Simulation summary

| Formula | Symmetry | System | Theory | Remark | Result |
|---|---|---|---|---|---|
| Nb4N3 | I4/mmm | W on Nb's site, the lowest of the inequivalent sites, rich limits set by the pure elements or spontaneous vacancies, ignoring other compounds | PBEsol on r2SCAN geometries | not checked against measurements | defect formation energy of dissolved W, Nb-rich chemical potentials, bulk W reference 1.30 eV; defect formation energy of dissolved W, N-rich chemical potentials, bulk W reference -0.74 eV |
| an isolated pair of neutral Mo and Pd atoms | - | lowest electronic state found, relative to the separate atoms | scalar-relativistic PBE0 | not checked against measurements | pair potential V(r) at r = 1.3 Å 45.29 eV; pair potential V(r) at r = 1.4 Å 27.82 eV; pair potential V(r) at r = 1.5 Å 17.05 eV; pair potential V(r) at r = 1.6 Å 10.47 eV; pair potential V(r) at r = 1.8 Å 3.048 eV; pair potential V(r) at r = 2 Å 0.079 eV |
| monoclinic HfO2 | P21/c | Pd on Hf's site, net spin 1 μB at charge -1 and 0 μB at charge -2, in a metastable form at charge -1 | DFT-HSE06 | such energies were too low in their lab check | vertical emission energy for radiative capture of an electron by the defect in charge state -1 2.05 eV; Franck-Condon photoionization energy for electron release from charge -2 4.74 eV |
| amorphous In-Zn oxide (In:Zn = 1:5) | - | O atom (bonded to 4 Zn at 1.91 to 2.05 Å), defect-free, quenched sample 2 | LAK on r2SCAN geometries | such values missed their lab check; a learned potential made the glass; the sign means little, as η is near 1 | ¹⁷O NMR quadrupolar coupling parameter C_Q 1.98 MHz |
| amorphous Ta2O5 with 4.7 OH/nm² | - | inhibitor layer of (dimethylamino)trimethylsilane (bound by SiMe3(NMe2) + H* → SiC3H9* + C2H7N), cell footprint 1.27 nm² | rev-vdW-DF2//r2SCAN+rVV10 | r2SCAN+rVV10 missed its lab check on layers' densities and losses; one patch of a glass that a learned potential made; the slab has a lower form | reaction energy per molecule for raising the grafting density from 0 to 0.8 nm⁻² -1.10 eV; reaction energy per molecule for raising the grafting density from 0.8 to 1.6 nm⁻² -1.02 eV; reaction energy per molecule for raising the grafting density from 1.6 to 2.4 nm⁻² -1.00 eV; reaction energy per molecule for raising the grafting density from 2.4 to 3.1 nm⁻² -1.03 eV; reaction energy per molecule for raising the grafting density from 3.1 to 3.9 nm⁻² -0.38 eV; reaction energy per molecule for raising the grafting density from 3.9 to 4.7 nm⁻² 1.90 eV |
| SiBr adsorbed on Mo(321) | - | - | rev-vdW-DF2 | - | net adsorbate charge (Bader partitioning of the electron density) -0.41 e; ΔΦ (after minus before adsorption) at one adsorbate per 1.11 nm² 0.42 eV; highest harmonic wavenumber of the adsorbate 474 1/cm |
| surface-fluorinated α-Al2O3(0001), 10.2 F nm⁻² | - | reaction Al* + 3 F* + 3 HCOOH(g) → Al vacancy + Al(HCOO)3(g) + 3 HF(g) at a top Al atom (originally bonded to 3 F and 3 O), 1.37 nm² supercell with the surface rebuilt | RPBE//r2SCAN+rVV10 | r2SCAN+rVV10 missed its lab check on which materials etch; the starting site has a lower form; the surface has many rebuilt forms, and lower ones may exist | overall reaction energy per atom removed 3.22 eV |
| freestanding (001)-oriented ZrO2 thin film 6 cation layers thick, cut from the ferroelectric orthorhombic Pca2_1 phase | - | polar axis along c, uptake of 1 H2O per face per 27 Å² cell, face polarity as cut | r2SCAN+rVV10 | not checked against measurements | E(parent bulk) − E(monoclinic P21/c bulk) 34.8 meV per cation |
| a-InGaZnO4 | - | Ga atom (neighbours O at 1.81, 1.85 and 1.88 Å; H at 1.60 Å; nearest metal Ga at 2.90 Å; 1.6 Å from the defect) at an O vacancy holding one H (charge +1; as H on metal; the missing O was bonded to 1 In, 2 Ga and 1 Zn; nearest metals Ga at 1.8 Å, Zn at 2.1 Å, In at 2.3 Å, Ga at 2.3 Å and Ga at 3.4 Å) | HSE06 on r2SCAN geometries | such values missed their lab check; a learned potential made the glass | NQCC C_Q for Ga-71 8.5 MHz; asymmetry parameter η of the electric field gradient tensor 0.50 |
| TiAl | P4/mmm | B_i, B2H6 and H2 partial pressures of 1 bar each, compound formation neglected | r2SCAN+rVV10 on rescaled r2SCAN geometries | not checked against measurements; run without spin, though r2SCAN would give the crystal moments; beyond the dilute limit, so only a formal value | log10 of the boron solubility (atoms per host atom) at 100 °C 5.7; log10 of the boron solubility (atoms per host atom) at 400 °C 5.2; log10 of the boron solubility (atoms per host atom) at 800 °C 5.2 |
| tetragonal P42/nmc ZrO2 with Sr substituting 3.12% of the cation sites and charge-compensating vacancies on 1.56% of the O sites | - | -2% biaxial strain relative to the polar phase's (111) plane, lowest-energy orientation for this phase, one Zr31SrO63 SQS cell | r2SCAN+rVV10 | - | effective CN of Sr 7.2; average bond length of Sr 2.473 Å; effective CN of Zr 6.6; average bond length of Zr 2.144 Å; effective CN of O 3.3; average bond length of O 2.147 Å |
| aqueous F⁻ attack on cluster-modeled low-k organosilicate (Si(OSiH3)(OH)2-CH3) with Si-C bond rupture | - | associative pathway, 3 additional explicit waters, etchant concentration 1 mol/L | LC-ωPBE-D3(BJ)/SMD//B3LYP-D4 | this method missed its lab check | relative Gibbs energy of the pre-reactive complex (25 °C, separated reactants as zero) 24.7 kJ/mol; G_rel of the 1st TS (forming Si–F bond, 25 °C, zero at separated reactants) 66.5 kJ/mol; ΔGIM relative to the sum of the isolated reactants (adduct intermediate, T = 25 °C) 52.8 kJ/mol; ΔG_TS2 relative to the free reactants (Si-C breaking with H transfer, T = 25 °C) 179.7 kJ/mol; relative Gibbs energy of the post-reaction complex (25 °C, separated reactants as zero) -53.8 kJ/mol |
| Hf(NEtMe)4 adsorbed on Si(100)-(2×1), with one Cl on each dimer atom | - | coverage 0.42 per nm², intact | r2SCAN+rVV10 | not checked against measurements; the gap nearly closes, so it's sensitive to the cell and method | E_slab+ads − E_slab − E_ads,free -0.67 eV |
| polar orthorhombic (Pca21) Hf0.5Zr0.5O2 with Ti on 3.12% of the cation sites | - | stress-free, one quasi-random Zr16Hf15TiO64 cell | r2SCAN+rVV10 | not checked against measurements | lattice constant a 5.247 Å; lattice constant b 5.029 Å; unit-cell dimension along the c axis 5.057 Å |
| the gas-phase dissociative electron attachment e⁻ + BBr2(SH) → BBr(SH) + Br⁻ | - | - | CCSD(T)//ωB97X-D3(BJ) | not checked against measurements | 0 K thermochemical threshold energy 0.92 eV |
| gaseous SiEt3 | - | name: triethylsilicon | r2SCAN-D4//ωB97X-D3(BJ) | not checked against measurements | vertical ionization energy 7.09 eV; adiabatic IE 6.07 eV; vertical electron affinity 0.22 eV; VDE (anion) 1.36 eV |
| gaseous ZnMeEt | - | name: ethyl(methyl)zinc | ωB97M-V//ωB97X-D3(BJ) | not checked against measurements | adiabatic IE 8.47 eV |
| fluorinated bixbyite In2O3(111) with 3.4 F/nm² | - | ligand transfer F* + SiCl2(CH3)2 → Cl* + SiFCl(CH3)2, which hands Cl to a top In atom (originally bonded to 3 O and 3 F), simulation cell with a 1.78 nm² cross-section parallel to the surface | HSE06-D3(BJ)//r2SCAN+rVV10 | not checked against measurements | E_ads of the reactant prior to reaction (more negative = stronger binding) -0.56 eV; ΔE_rxn (separated reactants → separated products) -0.95 eV; reaction energy with products still adsorbed, relative to the separated reactants -1.45 eV; desorption energy of the product molecule 0.51 eV |
| gaseous Ru(O2CH)2⁻ | - | anion of: bis(formato)ruthenium | ωB97M-V//ωB97X-D3(BJ) | a ground state's spin is unsure | multiplicity of the electronic ground state 2 |
| zincblende GeSi | - | Li_Ge, chemical potentials referenced to the elemental phases | rev-vdW-DF2 with HSE06 band edges | not converged with the cell's size; not checked against measurements | formation energy with the Fermi level at midgap 1.94 eV; ground-state defect charge for EF − EV = Eg/2 -1 e |
| dissociation of NbO2Cl into NbO2 and Cl in the gas phase | - | - | ωB97M-V//ωB97X-D3(BJ) | not checked against measurements | bond cleavage energy at 0 K 4.79 eV |
| gas-phase dissociation SnCl3(NHMe) → SnCl2(NHMe) + Cl | - | - | PBE0-D3(BJ)//ωB97X-D3(BJ) | not checked against measurements | bond cleavage energy at 0 K 3.43 eV |
| gas-phase DEA channel WF2(OH) + e⁻ → WF2 + OH⁻ | - | - | ωB97M-V//ωB97X-D3(BJ) | not checked against measurements; a ground state's spin is unsure | 0 K thermochemical threshold energy 2.46 eV |
| dissociation of FeH2(CO) into FeH(CO) and H in the gas phase | - | - | CCSD(T)//ωB97X-D3(BJ) | not checked against measurements; a ground state's spin is unsure | bond cleavage energy at 0 K 1.87 eV |
| water molecule taken up intact or as two OH groups by an amorphous oxide of indium, gallium and zinc in the atomic ratio 3:1:2 | - | at a site beside a void where it rests at charge 0 as two hydroxyls, with O bonded to Zn at 1.97 Å, Zn at 2.04 Å, In at 2.34 Å, and O bonded to Zn at 1.95 Å, Zn at 2.16 Å, In at 2.28 Å, Fermi level at the conduction band minimum, against water vapour | DFT-r2SCAN | a learned potential made the glass; not checked against measurements, and a related check on crystals missed; without dispersion; one site in one model | formation energy of the defect in the 0 charge state -0.75 eV |
| Nb3Al | Pm-3n | Nb_Al | LAK + defect scattering theory | not checked against measurements; the lattice has imaginary phonons in one or more functionals | specific residual resistivity (dilute limit) 15.9 μΩ cm per at.% |
| Mo2N | I4_1/amd | random substitution of molybdenum by silicon, 5% of Mo sites, equivalent to 3.1 per 100 total lattice sites | r2SCAN on PBEsol geometries | the perfect host distorts too; even the perfect host changes shape in PBEsol, so it may not keep this structure | N(EF) 0.53 states/(eV atom) |
| alpha-quartz SiO2 | P3_221 | V_Si-S_O associate, charge 0, atom: O with 2 Si at 1.63 to 1.78 Å, 1.7 Å from the defect | DFT-r2SCAN | - | ground-state partial charge on oxygen from Bader analysis -1.59 e; Bader charge difference Δq of O (defective minus pristine crystal) 0.03 e |
| Al3Sc | Pm-3m | Mo_Al | DFT-r2SCAN | not checked against measurements | formation energy relative to the most stable Mo site in the extreme Al-rich limit, where a native defect has zero formation energy 1.76 eV; formation energy relative to the most stable Mo site in the extreme Sc-rich limit, where a native defect has zero formation energy 0.00 eV; formation energy relative to the most stable Mo site, at the midpoint of the chemical potential range 0.03 eV |
| decomposition of surface-bound O2 to 2 surface-bound oxygen atoms on Rh(111) already carrying 6.0 O per nm² | - | 1.01 nm² of surface per periodic cell | harmonic transition-state theory on rev-vdW-DF2 | this method missed its lab check on clean surfaces' barriers; any barrier to entering the layer is left out | base-10 logarithm of the reaction probability per incident gas molecule at 300 °C, if not blocked by the layer 0.0 |
| amorphous Ga2O3 | - | O atom (neighbours Ga at 1.92 Å (which has 4 O), Ga at 1.99 Å (5 O), Ga at 2.02 Å (5 O); 2.51 Å from the defect) at interstitial H (charge -1; as H on metal; nearest metals Ga at 1.7 Å, Ga at 1.8 Å, Ga at 2.6 Å, Ga at 3.2 Å and Ga at 3.4 Å) | DFT-r2SCAN | not checked against measurements; a learned potential made the glass; usually not the lowest form at this charge; without the cell's charged background, about 0.2 eV higher per unit of positive charge; with the core hole its sign may differ | initial-state O 1s core-level binding energy shift relative to the O average in the defect-free film -1.10 eV; initial-state ΔBE(O 1s) vs. the same atom without the defect -0.47 eV |
| GaAs | F-43m | substitutional Si solute on the Ga site at a coherent (111) twin boundary, rotational twin, charge state +1 | r2SCAN (VASP) | - | Bader charge of Si at the site nearest the fault plane 1.1 e; minimum Si–As separation for the site nearest the fault plane 2.396 Å; off-site shift Δr(Si) at the site closest to the fault 0.00 Å; silicon Bader net charge away from the fault (bulk-like site) 1.1 e; distance from Si to its nearest As neighbor in the bulk-like region far from the fault 2.395 Å; off-center displacement of Si far from the fault 0.01 Å |